transition-state theory on rev-vdW-DF2//r2SCAN+rVV10 gives MoCl5 adsorbed on a full inhibitor layer of butanoic acid (bound by nPrCOOH + OH* → C4H7O2* + H2O; 3.4 per nm²), less one molecule per cell, on amorphous SiO₂ film surface with an areal OH density of 4.1/nm² (surface cell area 1.45 nm²) (remark: not checked against measurements; one patch of a glass that a learned potential made; the slab has a lower form; with estimated vibrations) a Arrhenius activation energy of molecular desorption (400 °C) of 0.97 eV, a log10 of the rate constant of molecular desorption in s⁻¹ (250 °C) of 8.4, a log10 of the rate constant of molecular desorption in s⁻¹ (400 °C) of 10.5 and a log10 of the rate constant of molecular desorption in s⁻¹ (550 °C) of 11.8. transition-state theory on HSE06-D3(BJ)//r2SCAN+rVV10 predicts that (cyclopentadienyl)trimethoxohafnium adsorbed on a-Si₃N₄ with 4.3 NH₂/nm² and 4.3 NH/nm² (surface cell area 1.16 nm²) (remark: not checked against measurements; one patch of a glass that a learned potential made; the slab has a lower form) has a Arrhenius activation energy of molecular desorption (250 °C) of 1.23 eV, a log10 of the rate constant of molecular desorption in s⁻¹ (150 °C) of 8.0, a log10 of the rate constant of molecular desorption in s⁻¹ (250 °C) of 10.8 and a log10 of the rate constant of molecular desorption in s⁻¹ (350 °C) of 12.7.